DFT results

Formula	Case	Method	Remark	Shortest Si-Co bond distance [Å]	Longest Si–Co bond length [Å]	Minimum Si–Si bond length [Å]	Length of the longest silicon–silicon bond [Å]	d(Si–F_ads) [Å]
bare CoSi$_{2}$(111) slab whose topmost trilayer is Si–Co–Si	surface Si atom (bonded to 3 Co and 3 Si, and to F of the adsorbate; level with the adsorbate-free surface's top heavy atom; one of 2 alike) beside intact adsorbed TaF5, coverage = 0.91/nm2	r2SCAN+rVV10	partly dissociated, with a bond stretched by over 18%	2.26	2.29	2.56	2.60	1.69